DFT results

| formula | symmetry | system | theory | remark | result |
|---|---|---|---|---|---|
| sinoite (Si2ON2) | - | H_i | HSE06 | a lower state may be missing; the host's gap may be too narrow | transition level above valence band (+1/-1) 3.81 eV; transition level below conduction band (+1/-1) 2.79 eV |
| trigonal Te | P3_121, #152 | B_i | HSE06 | an unsure finite-size correction; a lower state may be missing; spin-orbit coupling matters here, and is left out; a charge may not be stable; this method missed its lab check | transition level above valence band (+1/0) 0.27 eV; transition level below conduction band (+1/0) 0.45 eV; transition level above valence band (0/-1) 0.42 eV; transition level below conduction band (0/-1) 0.31 eV |